Q: What does r²SCAN+rVV10 give for CdC₂H₃PO₃·H₂O in Pmn2₁?
A: The electric field gradient V_zz at Cd is -5.81 ×10²¹ V/m², the η_Q(Cd) is 0.63, the electric field gradient V_zz at P is -2.34 ×10²¹ V/m² and the η_Q(P) is 0.83.

Task: estimate the r²SCAN+rVV10 result for CsLiMgS₂ in I4̄m2.
Answer: slope of E_g versus pressure -30.3 meV/GPa, calculated V(dE_g/dV) 0.92 eV, calculated volume deformation potential of the minimum direct band gap 0.49 eV and B 30.4 GPa

Task: estimate the DFT (r2SCAN) result for LaSc₂Cu₆ in P6/mmm.
Answer: C11 146 GPa, C12 101 GPa, C13 64.2 GPa, C33 82.0 GPa and C44 20.2 GPa

Q: What does hybrid DFT (HSE06) give for Co₃MnTe₄ in P4̄3m?
A: The calculated E_g (direct) is 1.61 eV.

Q: What does r²SCAN+rVV10 shifted to the HSE06 gap give for Tl₂SrTa₂O₇ in C2/m?
A: The lowest photon energy with direct absorption coefficient α_dir ≥ 1 μm⁻¹ is 4.12 eV, the calculated absorption edge offset above E_g is 1.31 eV, the lowest photon energy with direct absorption coefficient α_dir ≥ 10 μm⁻¹ is 4.18 eV, the direct absorption coefficient at 589 nm is 0.00 per μm and the limiting efficiency of a 0.5-micrometre-thick solar cell based on the direct absorption spectrum is 0.0 %.

Q: What does r²SCAN+U give for Sr₂Ti₁₃O₂₂ in C2?
A: The formation enthalpy is -3.20 eV/atom.

Task: estimate the r²SCAN+rVV10 result for La₄Sb₂PTe in P2/m.
Answer: calculated VBM–CBM gap 0.00 eV

Q: What does r²SCAN+rVV10 give for Au₂(Se₆)(AsF₆)₂ in P1̄?
A: The C44 is 9.4 GPa, the C55 is 16.9 GPa, the C66 is 10.9 GPa, the C14 is 3.2 GPa, the C15 is -4.5 GPa and the C16 is 2.4 GPa.

Task: estimate the hybrid DFT (HSE06) result for ordered Ga₀.₅Al₀.₅Sb₀.₅As₀.₅ in R3m.
Answer: calculated VBM–CBM gap 0.22 eV

Q: What does DFT (r2SCAN) give for Sc₈C₃ON₃ in R3̄m?
A: The distance between the nearest scandium and oxygen atoms is 2.25 Å, the distance between the nearest scandium and nitrogen atoms is 2.27 Å and the distance between the nearest scandium and carbon atoms is 2.29 Å.

Task: estimate the DFT (r2SCAN) result for Pd7As2Se2 in C2/m.
Answer: spectral reflectance R(λ) at 450 nm 47 %, spectral reflectance R(λ) at 550 nm 50 %, spectral reflectance R(λ) at 633 nm 56 % and spectral reflectance R(λ) at 650 nm 57 %

Q: What does DFT (r2SCAN) give for RbPbIO₆ in P6₃22?
A: The I 5p orbital occupancy per atom is 1.5, the occupied I 5p band center relative to the valence band maximum is -5.51 eV, the O 2p orbital occupancy per atom is 4.9 and the occupied O 2p band center relative to the valence band maximum is -1.96 eV.

Q: What does r²SCAN+U give for Na3Fe(BO3)(PO4) in P21/m?
A: The distance between the nearest boron and oxygen atoms is 1.34 Å, the distance between the nearest phosphorus and oxygen atoms is 1.53 Å, the distance between the nearest iron and oxygen atoms is 1.97 Å and the distance between the nearest sodium and oxygen atoms is 2.22 Å.

Task: estimate the hybrid DFT (HSE06) result for FeTi₃Sn₂(PO₄)₆ in P1.
Answer: calculated VBM–CBM gap 1.65 eV

Task: estimate the DFT (r2SCAN) result for Ba₂MgPt₃Ga₄ in P4̄m2.
Answer: mean Ba Bader volume 24.9 Å^3, mean Mg Bader volume 7.4 Å^3, mean Pt Bader volume 28.2 Å^3 and mean Ga Bader volume 19.1 Å^3

Q: What does hybrid DFT (HSE06) give for YbSiF₇ in P2₁?
A: The calculated E_g (direct) is 6.27 eV.

Q: What does DFT (r2SCAN) give for MgAu(SeO3)2 in C2/m?
A: The mean Bader charge on magnesium atoms is 1.78 e, the mean Bader charge on gold atoms is 0.87 e, the mean Bader charge on selenium atoms is 2.03 e and the mean Bader charge on oxygen atoms is -1.12 e.

Task: estimate the hybrid DFT (HSE06) result for CdMnTeO₆ in P3̄1c.
Answer: calculated VBM–CBM gap 3.80 eV

Q: What does DFT (r2SCAN) give for ordered Sr₂Mg₀.₅Zn₀.₅ in P4/mmm?
A: The colour parameter L* is 83, the a* value is 4, the yellowness (b*) is 16 and the C* value in CIELAB color space is 16.

Q: What does DFT (r2SCAN) give for MnCo₄In in F4̄3m?
A: The magnetic polarization J is 1.61 T and the degree of spin polarisation at the Fermi energy is -66 %.

Task: estimate the DFT (r2SCAN) result for Fr₃Hg₂F₉ in P3̄m1.
Answer: magnetic moment per atom 0.00 μB per atom

Task: estimate the DFT (r2SCAN) result for Ca₄AgAuN₂ in Amm2.
Answer: real relative permittivity (n² − k²) at 633 nm 2.7 and optical dielectric constant (imaginary part, 633 nm) 15

Task: estimate the DFT (r2SCAN) result for Pt6BBi2 in C2/m.
Answer: V/N 17.0 Å^3/atom

Q: What does DFT (r2SCAN) give for NiInSb in F4̄3m?
A: The centre of gravity of the occupied Sb 5s states with respect to the Fermi energy is -9.93 eV, the Sb 5p orbital occupancy per atom is 3.4 and the centre of gravity of the occupied Sb 5p states with respect to the Fermi energy is -4.03 eV.

Task: estimate the DFT (r2SCAN) result for NaSr₂TeO₆ in P2₁/c.
Answer: calculated VBM–CBM gap 0.00 eV

Task: estimate the DFT (r2SCAN) result for Eu₂O₂Te in I4/mmm.
Answer: distance between the nearest europium and oxygen atoms 2.29 Å and distance between the nearest europium and tellurium atoms 3.58 Å

Task: estimate the DFT (r2SCAN) result for VFeRu in P-3m1.
Answer: magnetic moment per atom 0.94 μB per atom

Task: estimate the DFT (r2SCAN) result for YZrZn in Cmcm.
Answer: distance between the nearest zirconium and zinc atoms 2.97 Å and distance between the nearest yttrium and zinc atoms 3.02 Å

Task: estimate the r²SCAN+rVV10 result for C7H4ONBr in P21.
Answer: energy spacing of the two uppermost valence bands 0.00 eV

Q: What does r²SCAN+rVV10 give for Cs₂CuCrS₄ in C2/c?
A: The S 3p orbital occupancy per atom is 4.8 and the occupied S 3p band center relative to the valence band maximum is -2.92 eV.

Task: estimate the r²SCAN+U+rVV10 result for EuFe2Cl8 in P2/c.
Answer: m_h* along c 39 m_0

Q: What does DFT (r2SCAN) give for Ta₅Nb₂Pt in C2/m?
A: The distance between the nearest tantalum and niobium atoms is 2.79 Å, the first-neighbor distance r(Ta–Ta) is 2.82 Å and the distance between the nearest tantalum and platinum atoms is 2.84 Å.